Simulation summary

According to CCSD(T)//ωB97X-D3(BJ), the gas-phase protolysis SiH3N(CH3)2 + PH3 → PH2SiH3 + HN(CH3)2 (remark: the same calculation in ωB97M-V missed its lab check on activation energies) has an activation enthalpy ΔH‡ at 298 K for the singlet pathway from isolated reactants of 130.9 kJ/mol.

At the ωB97M-V//ωB97X-D3(BJ) level, the insertion reaction Sn(CH3)4 + SiHCl → Sn(SiHClCH3)(CH3)3 in the gas phase (remark: this method missed its lab check on activation energies) shows an activation enthalpy ΔH‡ at 298 K for the singlet pathway from isolated reactants of 19.5 kJ/mol.